Calculated properties

F7Li4Y (F-43m)
functional: DFT-PBE
atomic volume: 13.9 Å3/atom

BaMgI4 (I-4)
functional: G₀W₀@r2SCAN (with r2SCAN's spin-orbit coupling added)
calculated direct bandgap Eg,dir (G0W0 with SOC): 5.00 eV
calculated difference between the direct and fundamental band gaps (G0W0+SOC): 0.00 eV

CrGaPt6 (Fm-3m)
functional: DFT-PBE
atomic volume: 15.2 Å3/atom

Os2TaTi (P4/mmm)
functional: DFT-PBE
crystallographic density Dx: 16.34 g cm⁻³
atomization energy per atom: 8.04 eV per atom
DOS at the Fermi level: 0.74 per eV per atom

Be2CrCuO4 (R-3m)
functional: r2SCAN+U
crystallographic density Dx: 4.72 g cm⁻³
E_hull (compound itself excluded from the hull): 43 meV atom⁻¹

F3NaV (P6322)
functional: r2SCAN+U
highest magnetic moment on any atom: 2.22 Bohr magnetons
magnetization: 0.00 T
energy gain of the FM state over the most stable alternative spin configuration: -139.1 meV per magnetic atom

Al3Fe4Mn (P4/mmm)
functional: DFT-PBEsol
remark: the magnetic order is undecided
highest magnetic moment on any atom: 1.49 Bohr magnetons
magnetization: 0.13 T
absolute value of the spin polarization at EF: 52 %
energy gain of the FM state over the most stable alternative spin configuration: 3 meV per magnetic atom

F2Nb3O4Rb (C2)
functional: DFT-r2SCAN
crystallographic density Dx: 4.81 g cm⁻³
E_hull (compound itself excluded from the hull): 99 meV atom⁻¹
atomization energy per atom: 5.98 eV per atom

Ir3Si (I4/mcm)
functional: DFT-r2SCAN
Young's modulus E: 326 GPa

B2N4Sm3 (Immm)
functional: DFT-PBE
formation enthalpy: -1.32 eV per atom

LiMg(SO4)F (P-1)
functional: DFT-HSE06
calculated direct gap Eg^dir: 8.28 eV

F13Ga3Zn2 (R-3m)
functional: DFT-PBE
magnetic moment: 0.00 μB/atom

Cr2O6TcZn (R3)
functional: r2SCAN+U
crystallographic density Dx: 5.89 g cm⁻³
E_hull (compound itself excluded from the hull): 93 meV atom⁻¹

NaBH4S4 (Pc)
functional: DFT-r2SCAN
crystallographic density Dx: 1.59 g cm⁻³
E_hull (compound itself excluded from the hull): -5 meV atom⁻¹
atomization energy per atom: 3.31 eV per atom

N2ScTa (P63/mmc)
functional: DFT-r2SCAN
modulus of elasticity in shear: 211.5 GPa
Young's modulus E: 511 GPa

CuMnTi2 (P4/mmm), H in an interstitial position
functional: DFT-r2SCAN
binding energy of an extra hydrogen atom to the host lattice: 0.34 eV
V(host + one H atom) − V(host): 2.3 Å3
change in total magnetic moment of the cell on adding one H atom: 0.00 Bohr magnetons

Ba2NF (R-3m)
functional: DFT-r2SCAN
atomic volume: 22.9 Å3/atom

O5RbSbZr (Pnma)
functional: DFT-r2SCAN
formation enthalpy: -2.40 eV per atom

AuCaP (P63/mmc)
functional: DFT-PBE
formation enthalpy: -0.91 eV per atom

LaRhTl5 (P4/mmm)
functional: DFT-r2SCAN
magnetic moment: 0.00 μB/atom

AsAt3Ra3 (Pmmm)
functional: DFT-r2SCAN
magnetic moment: 0.00 μB/atom

IRhTe (R3m)
functional: DFT-HSE06
calculated direct gap Eg^dir: 1.74 eV

NiAs-type STi
functional: DFT-r2SCAN
crystallographic density Dx: 4.45 g cm⁻³
E_hull (compound itself excluded from the hull): 65 meV atom⁻¹
DOS at the Fermi level: 0.72 per eV per atom
experiment: density 4.46 g/cm³ (hexagonal, theoretical density)

B2FeHfO6 (P-1)
functional: r2SCAN+U
atomic volume: 10.1 Å3/atom

F2HLi (R-3m)
functional: DFT-PBE
formation enthalpy: -2.32 eV per atom
experiment: formation enthalpy -945.3 kJ/mol (298 K)

BaFe2Se3 (Amm2)
functional: DFT-r2SCAN
crystallographic density Dx: 5.30 g cm⁻³
E_hull (compound itself excluded from the hull): -23 meV atom⁻¹
atomization energy per atom: 4.25 eV per atom

KFeO(SO4) (Cc)
functional: DFT-r2SCAN
crystallographic density Dx: 3.00 g cm⁻³
atomization energy per atom: 4.55 eV per atom

Mn2Ir3 (I4/mmm)
functional: DFT-r2SCAN
formation enthalpy: -0.36 eV per atom

Cs2Pb2O3 (R-3m)
functional: r2SCAN+rVV10
atomic volume: 26.4 Å3/atom

Hg4O4S (P1)
functional: DFT-r2SCAN
crystallographic density Dx: 8.22 g cm⁻³
E_hull (compound itself excluded from the hull): 32 meV atom⁻¹
atomization energy per atom: 2.58 eV per atom

AsRbZn (P63/mmc)
functional: DFT-r2SCAN
magnetic moment: 0.00 μB/atom

CuMgRh2 (Fm-3m)
functional: DFT-PBE
atomic volume: 14.1 Å3/atom